Computed values

gallium(III) nitride (GaN), Pt interstitial defect (Pt_i), charge +1, spin 1/2, about C1 symmetry, nucleus: Ga with 4 N at 1.90 to 1.95 Å, 3.6 Å from the atom with the most spin / PBEsol on HSE06 geometries (remark: the isotropic part lacks core polarization) / isotropic ⁶⁹Ga hyperfine coupling a: -17.1 MHz / axial ⁶⁹Ga hyperfine coupling b (A∥ = a + 2b): 1.63 MHz